{"formula": "Sc2ZrN2(11-20)", "sg": "R-3m, #166", "case": "11.2-Å-thick slab", "xc": "r²SCAN", "density of states within about 0.2 eV of the Fermi level [states/eV per atom]": 0.585}
{"formula": "Ti2Fe(100)", "sg": "I4/mmm, #139", "case": "8.9-Å-thick slab", "xc": "r²SCAN", "remark": "doubtful", "density of states within about 0.2 eV of the Fermi level [states/eV per atom]": 0.891, "spin polarisation near the Fermi level [%]": 1.84, "largest spin moment on one atom [μB]": 3.089}